1. hexagonal Hf₄AlC₃ [P6₃/mmc, #194]: r2SCAN meta-GGA C11 394 GPa, C12 82.8 GPa, C13 81.5 GPa, C33 328 GPa, C44 137 GPa